First-principles data

| Compound | Space group | lab value | Functional | Result |
|---|---|---|---|---|
| Ba₃CdTc₂O₉ | P-3m1 | - | r2SCAN shifted to the HSE06 gap | index of refraction at 589 nm for light polarized perpendicular to the c-axis 1.28; refractive index n in the crystallographic c direction at λ = 589 nm 1.19 |
| C₈H₈BrN₃O₂S | P-1 | - | r2SCAN+rVV10 shifted to the HSE06 gap | refractive index at 589 nm in a direction 42° from the a axis 1.66; 589 nm refractive index along an indicatrix axis inclined at 48° to b 1.92; 589 nm refractive index along an indicatrix axis inclined at 47° to b 2.03 |
| NaAgInF₆ | P4₂nm | - | r2SCAN shifted to the HSE06 gap | index of refraction at 589 nm for light polarized perpendicular to the c-axis 1.66; refractive index n in the crystallographic c direction at λ = 589 nm 1.57 |
| CdGaAlS4 | I-4 | - | r2SCAN shifted to the HSE06 gap | index of refraction at 589 nm for light polarized perpendicular to the c-axis 2.33; refractive index n in the crystallographic c direction at λ = 589 nm 2.30 |
| SnSbF₅ | Cc | - | r2SCAN shifted to the HSE06 gap | refractive index at 589 nm in a direction 36° from the a axis 1.75; 589 nm refractive index for polarization 47° off the c-axis 1.82; refractive index for 589 nm light polarised parallel to the b-axis 1.83 |
| CaAuScTe₃ | P2₁/m | - | r2SCAN shifted to the HSE06 gap+SOC | refractive index for 589 nm light polarised parallel to the b-axis 3.82; refractive index at 589 nm in a direction 45° from the a axis 3.98; 589 nm refractive index for polarization 31° off the c-axis 4.15 |
| Na₃CrH₇ | Cm | - | r2SCAN shifted to the HSE06 gap | principal refractive index at 589 nm (axis nearly normal to the ab plane) 1.75; refractive index for 589 nm light polarised parallel to the b-axis 1.82; refractive index at 589 nm in a direction 4° from the a axis 1.82 |
| Ca3Si2P4 | P21/c | - | r2SCAN shifted to the HSE06 gap | n_a(589 nm) 3.30; refractive index for 589 nm light polarised parallel to the b-axis 3.31; RI (λ = 589 nm, ⊥ ab plane) 3.56 |
| KPb₂Br₅ | I4/mcm | KPb2Br5 (monoclinic, P21/c): refractive index = 2.247 (at 630 nm, greatest principal value), refractive index = 2.191 (at 630 nm, middle principal value) | r2SCAN+rVV10 shifted to the HSE06 gap | index of refraction at 589 nm for light polarized perpendicular to the c-axis 2.33; refractive index n in the crystallographic c direction at λ = 589 nm 2.26 |
| Y₆RuBr₁₀ | P-1 | - | r2SCAN+rVV10 shifted to the HSE06 gap | refractive index at 589 nm in a direction 18° from the a axis 2.49; 589 nm refractive index along an indicatrix axis inclined at 34° to b 2.63; principal refractive index at 589 nm (axis nearly normal to the ab plane) 2.70 |
| Pb(XeF2)3(AsF6)2 | C2/m | - | r2SCAN+rVV10 shifted to the HSE06 gap | 589 nm refractive index for polarization 23° off the c-axis 1.62; refractive index for 589 nm light polarised parallel to the b-axis 1.63; refractive index at 589 nm in a direction 13° from the a axis 1.75 |
| CuHg₂GaS₄ | I-4 | - | r2SCAN shifted to the HSE06 gap | index of refraction at 589 nm for light polarized perpendicular to the c-axis 2.92; refractive index n in the crystallographic c direction at λ = 589 nm 2.86 |
| Np₂OF₈ | Immm | - | r2SCAN+rVV10 shifted to the HSE06 gap | n_a(589 nm) 1.52; refractive index for 589 nm light polarised parallel to the b-axis 1.63; refractive index n in the crystallographic c direction at λ = 589 nm 1.80 |
| PbPtTiO₆ | P-31c | - | r2SCAN shifted to the HSE06 gap | index of refraction at 589 nm for light polarized perpendicular to the c-axis 3.39; refractive index n in the crystallographic c direction at λ = 589 nm 3.32 |
| Ba₂IrO₄ | P2₁/c | - | r2SCAN shifted to the HSE06 gap | 589 nm refractive index along an indicatrix axis inclined at 4° to b 2.17; principal refractive index at 589 nm (axis nearly normal to the ab plane) 2.22; refractive index at 589 nm in a direction 3° from the a axis 2.41 |
| C₁₈H₁₆N₆ | P2₁/c | - | r2SCAN+rVV10 shifted to the HSE06 gap | refractive index for 589 nm light polarised parallel to the b-axis 1.81; n_a(589 nm) 1.81; RI (λ = 589 nm, ⊥ ab plane) 1.92 |
| Tl₅CmS₄ | C2/m | - | r2SCAN+rVV10 shifted to the HSE06 gap | refractive index at 589 nm in a direction 23° from the a axis 3.66; refractive index for 589 nm light polarised parallel to the b-axis 4.06; 589 nm refractive index for polarization 45° off the c-axis 4.19 |
| CsAuI2Cl | I4/mmm | - | r2SCAN+rVV10 shifted to the HSE06 gap | index of refraction at 589 nm for light polarized perpendicular to the c-axis 0.91; refractive index n in the crystallographic c direction at λ = 589 nm 2.17 |
| Cs₂SbF₅ | Cmcm | - | r2SCAN shifted to the HSE06 gap | n_a(589 nm) 1.63; refractive index for 589 nm light polarised parallel to the b-axis 1.57; refractive index n in the crystallographic c direction at λ = 589 nm 1.62 |
| KLiCeBr5 | C2/c | - | r2SCAN+U shifted to the HSE06 gap | refractive index n in the crystallographic c direction at λ = 589 nm 1.62; refractive index for 589 nm light polarised parallel to the b-axis 1.64; refractive index at 589 nm normal to the bc plane 1.64 |
| BaCeAcN₃ | P2₁/m | - | r2SCAN shifted to the HSE06 gap | refractive index for 589 nm light polarised parallel to the b-axis 3.20; refractive index at 589 nm in a direction 16° from the a axis 3.23; 589 nm refractive index for polarization 28° off the c-axis 3.36 |
| SrCa2PbSe4 | P2/m | - | r2SCAN+rVV10 shifted to the HSE06 gap | refractive index at 589 nm in a direction 5° from the a axis 2.69; refractive index for 589 nm light polarised parallel to the b-axis 2.72; principal refractive index at 589 nm (axis nearly normal to the ab plane) 2.74 |
| GdI₃·9H₂O | Pmmn | - | r2SCAN+rVV10 shifted to the HSE06 gap | n_a(589 nm) 1.65; refractive index for 589 nm light polarised parallel to the b-axis 1.68; refractive index n in the crystallographic c direction at λ = 589 nm 1.67 |
| Co₂ThPaO₈ | I-4m2 | - | r2SCAN+U shifted to the HSE06 gap | index of refraction at 589 nm for light polarized perpendicular to the c-axis 2.47; refractive index n in the crystallographic c direction at λ = 589 nm 2.76 |
| Na3Mg2CoO6 | C2/m | - | r2SCAN+U shifted to the HSE06 gap | RI (λ = 589 nm, ⊥ ab plane) 2.46; 589 nm refractive index along an indicatrix axis inclined at 24° to b 3.00; refractive index at 589 nm in a direction 24° from the a axis 3.19 |
| MgTiO₃ | I4/mcm | MgTiO3 (geikielite, R-3): refractive index = 2.31 (at 589 nm, in the basal plane), refractive index = 1.95 (single crystal, along c, natural mineral) | r2SCAN shifted to the HSE06 gap | index of refraction at 589 nm for light polarized perpendicular to the c-axis 2.31; refractive index n in the crystallographic c direction at λ = 589 nm 2.30 |
| SrZnO₂ | R-3m | - | r2SCAN shifted to the HSE06 gap | index of refraction at 589 nm for light polarized perpendicular to the c-axis 1.74; refractive index n in the crystallographic c direction at λ = 589 nm 1.92 |
| Cs2HgSb4S8 | P-1 | - | r2SCAN+rVV10 shifted to the HSE06 gap | 589 nm refractive index for polarization 35° off the c-axis 2.59; refractive index at 589 nm in a direction 28° from the a axis 2.72; 589 nm refractive index along an indicatrix axis inclined at 39° to b 2.81 |
| Tl₃Mg₂SnCl₉ | P-3m1 | - | r2SCAN shifted to the HSE06 gap+SOC | index of refraction at 589 nm for light polarized perpendicular to the c-axis 2.03; refractive index n in the crystallographic c direction at λ = 589 nm 2.04 |
| TlLa₃O₆ | Cmc2₁ | - | r2SCAN shifted to the HSE06 gap | n_a(589 nm) 2.07; refractive index for 589 nm light polarised parallel to the b-axis 2.16; refractive index n in the crystallographic c direction at λ = 589 nm 2.23 |
| CrVO₃ | R3c | - | r2SCAN+U shifted to the HSE06 gap | index of refraction at 589 nm for light polarized perpendicular to the c-axis 2.41; refractive index n in the crystallographic c direction at λ = 589 nm 2.42 |
| KHoSiS₄ | P2₁ | - | r2SCAN shifted to the HSE06 gap | principal refractive index at 589 nm (axis nearly normal to the ab plane) 2.15; refractive index for 589 nm light polarised parallel to the b-axis 2.20; refractive index at 589 nm in a direction 4° from the a axis 2.25 |